ordered Hf0.5Ti0.5Cu2Al (P4/mmm) by r2SCAN → CIELAB lightness L* 71, a* 5, CIE b* 5, CIELAB chroma C* 7
Zr2GaC (R-3m) by r2SCAN → reflectance (λ = 450 nm) 48 %, reflectance (λ = 550 nm) 47 %, reflectance (λ = 633 nm) 50 %, reflectance (λ = 650 nm) 50 %